Computed values

harmonic transition-state theory on rev-vdW-DF2 predicts that breakdown of CH3OH* into CH3* and OH* on an Ir(111) surface carrying a preadsorbed F layer of 13.6 atoms per nm² (1.03 nm² of surface per periodic cell) (remark: this method missed its lab check on clean surfaces' barriers; any barrier to entering the layer is left out; only an estimate, as no saddle converged) has a log10(sr) at 300 °C, with sr the reactive sticking coefficient without blocking by the layer of 0.0.

PBEsol ΔSCF on HSE06 geometries predicts that the mean line of the regular O atoms inside the amorphous SiO2 in a stack of a-SiO2-coated a-InGaZnO4 (remark: one small model of the interface; includes this model's interface dipole) has an oxygen 1s binding energy minus its average over the interior of the amorphous InGaZnO4 layer of 1.53 eV.

HSE06-D3(BJ)//r2SCAN+rVV10 predicts that the etch step (*O)2SiF2 + F(g) → (*O)SiF3 + *O• (F• breaking the Si-O back bond, from the Si side) on amorphous SiO2 with 4.1 F per nm² (at a site where one Si atom starts bonded to F at 1.56, F at 1.58, O at 1.60, O at 1.61 Å, 1.45 nm² cell) (remark: this method missed its lab check on barriers; one patch of a glass that a learned potential made; one site of one small amorphous model; semilocal DFT tends to lower or remove radicals' barriers; the saddle covers only a later part of the step; the surface is metastable, as it has a lower form) has an Ea from the initial state of the path of -0.02 eV, a transition-state energy vs. reactants at infinite separation of -0.08 eV and an overall activation barrier (maximum energy increase from any state to a subsequent one) of 0.00 eV.

rev-vdW-DF2 predicts that Zr(NMe2)4 adsorbed on Ru(0001), with a full layer of H in fcc hollows (molecular adsorption, coverage 0.99 nm⁻²) (remark: partly dissociated, with a bond stretched by over 18%; a bond of the surface opens) has a shortest interfacial N-H bond, adsorbate N to substrate H of 1.04 angstrom.

rev-vdW-DF2//r2SCAN+rVV10 gives the reaction HfCp(NMe2)3 → C11H22HfN3* + H* (by C-H scission; HfCp(NMe2)3 = (cyclopentadienyl)tris(dimethylamido)hafnium) at a full inhibitor layer of butyl(dimethylamino)dimethylsilane (bound by SiMe2(nBu)(NMe2) → SiC8H20N* + ½ H2; 2.0 per nm²), less one molecule per cell, on clean W(110) (cell footprint 1.48 nm²) (remark: not checked against measurements) a reaction energy to the adsorbed products, relative to the separated reactants of -1.79 eV.

harmonic transition-state theory on RPBE//rev-vdW-DF2 predicts that the reaction NH3* → NH2* + H* on Mo(110) precovered with 6.2 Br per nm² (1.12 nm² cell) has a log10 of the forward rate constant in s⁻¹ at 200 °C of 2.3, a log10 of the forward rate constant in s⁻¹ at 300 °C of 4.1, a log10 of the forward rate constant in s⁻¹ at 400 °C of 5.3 and a base-10 logarithm of the per-site reverse rate constant in s⁻¹ at 300 °C and unit coverages of 0.0.

DLPNO-CCSD(T)/CBS//B3LYP-D4 plus ωB97M-V/SMD solvation with no outer waters predicts that the aqueous speciation reaction [Si(OH)4] + C2H4O3 = [Si(C2H2O3)(OH)2(H2O)] + H2O (ligand, in any protonation state: glycolate) (remark: not checked against measurements, and ωB97M-V/SMD's mean absolute error on binding constants is 8.1 log units) has a log K at 25 °C of -4.4.

RPBE-D3//r2SCAN+rVV10 predicts that TiCl4 adsorbed at the bare (0001) face of α-Al2O3 (molecular adsorption, coverage 0.73 nm⁻²) (remark: not checked against measurements; partly dissociated, with a bond stretched by over 18%) has an adsorption energy, negative when adsorption is favourable of -3.04 eV.

HSE06 on r2SCAN+rVV10 geometries gives wz-ZnO with a cation-site Mg concentration of 33.3% (biaxially strained (-3%) (0001) film, single Zn32Mg16O48 SQS, coherent polarization reversal through the layered hexagonal phase) (remark: not checked against measurements) a ferroelectric switching barrier of 366.5 meV per formula unit.

detailed balance with unit sticking on optB88-vdW//rev-vdW-DF2 predicts that Al(CH3CH(CH2)CH3)Br2 adsorbed on Al/Sc-terminated Al3Sc(111) (remark: the same calculation in rev-vdW-DF2 missed its lab check on binding energies) has a log10(kd/s⁻¹) for desorption at 200 °C of -5.0, a log10(kd/s⁻¹) for desorption at 300 °C of -1.1 and a log10(kd/s⁻¹) for desorption at 400 °C of 1.7.

LDA gives wz-GaN with a cation-site B concentration of 4.17% ((0001)-oriented film at -3% biaxial strain, single Ga46B2N48 special quasirandom structure) (remark: the same calculation in HSE06 missed its lab check) a theoretical band gap Eg (counting any defect levels) of 2.28 eV.

RPBE//r2SCAN+rVV10 predicts that the reaction N (adatom) + Si (top layer) → N (top layer) + Si (adatom) (an adatom's exchange into the top layer) on clean Si(001)-2×1, strained by −1.5% in its plane (2.29 nm² cell) (remark: not checked against measurements) has a reaction energy (ΔE_rxn) of 0.39 eV and a reaction energy to the product, at the best site found of 0.24 eV.